First-principles data

r2SCAN run on (110) IrMnTiZn surface [F-43m], 4.2 Å thick film (remark: doubtful) finished: mean NN distance = 2.508 Å, vertical distance between the film's topmost and bottommost nuclei = 2.432 Å, minimum distance between any two atoms = 2.469 Å
r2SCAN run on (001) AuBa8In2 surface [C2/m], 7.6 Å thick film finished: mean NN distance = 3.352 Å, vertical distance between the film's topmost and bottommost nuclei = 6.064 Å, minimum distance between any two atoms = 3.096 Å
r2SCAN run on (110) Co2Ti3 surface [P4/mmm], 8.3 Å thick film (remark: doubtful) finished: mean NN distance = 2.504 Å, vertical distance between the film's topmost and bottommost nuclei = 6.442 Å, minimum distance between any two atoms = 2.391 Å
r2SCAN run on (110) SSb2W surface [C2/m], 12.5 Å thick film finished: mean NN distance = 2.566 Å, vertical distance between the film's topmost and bottommost nuclei = 12.15 Å, minimum distance between any two atoms = 2.244 Å